{"formula": "Ni", "sg": "Fm-3m", "case": "(311) surface, 14.5 Å film", "xc": "DFT (LDA)", "electron work function [eV]": 5.12, "lab value": "Ni (Fm-3m): work function 5.35 eV"}
{"formula": "nickel sulphide(101) slab", "sg": "P42/mmc", "case": "11.4 Å film", "xc": "DFT-PBEsol", "electron work function [eV]": 5.27}
{"formula": "ZrTiSi2", "sg": "Pmn21", "case": "(100) surface, 7.5 Å film", "xc": "DFT-r2SCAN", "electron work function [eV]": 3.70}
{"formula": "Co2 Pd1(11-20) slab", "sg": "P-3m1", "case": "6.6 Å film", "xc": "RPBE", "electron work function [eV]": 4.03}
{"formula": "Co3Pd4", "sg": "C2/m", "case": "(100) surface, 10.5 Å film", "xc": "DFT (LDA)", "electron work function [eV]": 5.13}
{"formula": "Co1 Mn1 P1(010) slab", "sg": "Pnma", "case": "6.8 Å film", "xc": "DFT-PBEsol", "electron work function [eV]": 4.63}
{"formula": "Al2 N3 Y1(10-10) slab", "sg": "P-3m1", "case": "8.1 Å film", "xc": "DFT-PBEsol", "electron work function [eV]": 4.13}
{"formula": "HfO2", "case": "(100) film, about 7 Å thick, with Se for the outermost O", "xc": "BLYP", "remark": "doubtful", "electron work function [eV]": 3.59}